First-principles data

DFT (PBE) gives a sheet of arsenolamprite (arsenic) (layer count 5) a near-Fermi-level density of states (DOS, window half-width ≈ 0.2 eV) of 0.077 states/eV per atom.
r2SCAN+SOC predicts that a (0001) film of ThCd3 (about 10 Å thick, with Hg for the outermost Cd) has a near-Fermi-level density of states (DOS, window half-width ≈ 0.2 eV) of 0.590 states/eV per atom.
DFT-LDA predicts that a sheet of alpha-titanium(III) chloride [R-3, no. 148] (layer count 2) has a near-Fermi-level density of states (DOS, window half-width ≈ 0.2 eV) of 0.808 states/eV per atom, a degree of spin polarisation around EF of 98.96 % and a maximum local spin moment of 0.737 Bohr magnetons.
PBE+D3(BJ) gives tantalum(IV) selenide [P6₃/mmc, no. 194] a near-Fermi-level density of states (DOS, window half-width ≈ 0.2 eV) of 0.815 states/eV per atom.
PBE+D3(BJ) predicts that 6R-tantalum(IV) sulfide [R3m, no. 160] has a near-Fermi-level density of states (DOS, window half-width ≈ 0.2 eV) of 0.543 states/eV per atom.
DFT (PBEsol) predicts that the Ta₃As₂P(010) surface [Imm2, no. 44] (5.1 Å slab) has a near-Fermi-level density of states (DOS, window half-width ≈ 0.2 eV) of 0.715 states/eV per atom.
DFT (PBE) predicts that a sheet of TaLuS₂Se₂ [Pm, no. 6] (layer count 2) has a near-Fermi-level density of states (DOS, window half-width ≈ 0.2 eV) of 0.118 states/eV per atom.
DFT-LDA gives the (100) surface of Ti3MoN2 [Imm2] (6.2 Å film) a near-Fermi-level density of states (DOS, window half-width ≈ 0.2 eV) of 0.771 states/eV per atom.
r2SCAN+rVV10 predicts that TaSTe [R3m, no. 160] has a near-Fermi-level density of states (DOS, window half-width ≈ 0.2 eV) of 0.848 states/eV per atom and an average Fermi velocity of 2.462 10⁵ m/s.
DFT (r2SCAN) predicts that AgNiIn [I4mm] has a near-Fermi-level density of states (DOS, window half-width ≈ 0.2 eV) of 0.467 states/eV per atom and an average Fermi velocity of 6.973 10⁵ m/s.
revPBE gives the (110) surface of Al2Ru [Fm-3m] (10.2 Å film) a near-Fermi-level density of states (DOS, window half-width ≈ 0.2 eV) of 0.452 states/eV per atom.
DFT-LDA predicts that VSnS4 [P2/m] (remark: doubtful: the cell's symmetry or starting geometry may have kept it from a lower structure) has a near-Fermi-level density of states (DOS, window half-width ≈ 0.2 eV) of 0.496 states/eV per atom and a degree of spin polarisation around EF of 30.78 %.
DFT (PBE) predicts that the (100) surface of SrLaBi [I4/mmm] (4.9 Å film) has a near-Fermi-level density of states (DOS, window half-width ≈ 0.2 eV) of 2.054 states/eV per atom.
DFT (PBE) predicts that the (010) surface of Nb2AsP [Imm2] (5.1 Å film) has a near-Fermi-level density of states (DOS, window half-width ≈ 0.2 eV) of 0.886 states/eV per atom.
DFT (PBE) predicts that fluorite-type platinum dialuminide [Fm-3m, no. 225] has a near-Fermi-level density of states (DOS, window half-width ≈ 0.2 eV) of 0.394 states/eV per atom and an average Fermi velocity of 9.862 10⁵ m/s.
DFT-LDA gives the (010) surface of NbWMo [Fmm2] (11.2 Å film) a near-Fermi-level density of states (DOS, window half-width ≈ 0.2 eV) of 0.753 states/eV per atom.
DFT (PBE) predicts that a (001) film of calcium monosilicide (~10 Å thick, outermost Ca replaced by Ba) (remark: doubtful) has a near-Fermi-level density of states (DOS, window half-width ≈ 0.2 eV) of 0.356 states/eV per atom.
DFT (PBEsol) predicts that the B27 titanium monosilicide(010) surface (7.2 Å slab) has a near-Fermi-level density of states (DOS, window half-width ≈ 0.2 eV) of 0.680 states/eV per atom.
AM05 predicts that MoW₄ [R-3m, no. 166] has a near-Fermi-level density of states (DOS, window half-width ≈ 0.2 eV) of 0.447 states/eV per atom.
DFT (PBEsol) gives a (110) film of gold (slab thickness of about 9 Å) a near-Fermi-level density of states (DOS, window half-width ≈ 0.2 eV) of 0.322 states/eV per atom.
DFT (r2SCAN) gives the (110) surface of β-LiPb [Pm-3m] (7.6 Å film) (remark: doubtful) a near-Fermi-level density of states (DOS, window half-width ≈ 0.2 eV) of 0.329 states/eV per atom.
rev-vdW-DF2 gives the NiCoSi₄(11-20) surface [R-3m, no. 166] (5.7 Å slab) a near-Fermi-level density of states (DOS, window half-width ≈ 0.2 eV) of 0.574 states/eV per atom.
DFT-LDA gives the WTa(010) surface [Cmme, no. 67] (6.9 Å slab) a near-Fermi-level density of states (DOS, window half-width ≈ 0.2 eV) of 1.015 states/eV per atom.
DFT (PBE) predicts that the WC-type molybdenum monocarbide(11-20) surface (8.7 Å slab) has a near-Fermi-level density of states (DOS, window half-width ≈ 0.2 eV) of 0.458 states/eV per atom.
rev-vdW-DF2 predicts that a (001) film of nickel monogermanide (~9 Å thick, outermost Ge replaced by Si) (remark: doubtful) has a near-Fermi-level density of states (DOS, window half-width ≈ 0.2 eV) of 0.514 states/eV per atom.
r2SCAN+rVV10 predicts that the NiAs-type chromium monoantimonide(10-10) surface (13.7 Å slab) has a near-Fermi-level density of states (DOS, window half-width ≈ 0.2 eV) of 0.394 states/eV per atom, a degree of spin polarisation around EF of 67.61 % and a maximum local spin moment of 3.417 Bohr magnetons.
DFT (PBEsol) gives a (010) film of Mo₂W (~9 Å thick ({110} of the parent cubic lattice), outermost Mo replaced by Ru) a near-Fermi-level density of states (DOS, window half-width ≈ 0.2 eV) of 1.155 states/eV per atom.
DFT (PBEsol) gives Nb₂CN [P3m1, no. 156] a near-Fermi-level density of states (DOS, window half-width ≈ 0.2 eV) of 0.684 states/eV per atom.
DFT (PBEsol) predicts that a (10-11) film of aluminium diboride (~12 Å thick, outermost Al replaced by Mn) has a near-Fermi-level density of states (DOS, window half-width ≈ 0.2 eV) of 0.301 states/eV per atom, a degree of spin polarisation around EF of -37.47 % and a maximum local spin moment of 2.838 Bohr magnetons.
DFT (r2SCAN) predicts that the Sn₂Nb(010) surface [Fddd, no. 70] (7.4 Å slab) has a near-Fermi-level density of states (DOS, window half-width ≈ 0.2 eV) of 0.630 states/eV per atom.
DFT-LDA gives trigonal barium silicide a near-Fermi-level density of states (DOS, window half-width ≈ 0.2 eV) of 0.327 states/eV per atom.
DFT (PBEsol) predicts that the RuTiO₄(100) surface [Cmmm, no. 65] (6.5 Å slab) has a near-Fermi-level density of states (DOS, window half-width ≈ 0.2 eV) of 0.685 states/eV per atom and a degree of spin polarisation around EF of -3.75 %.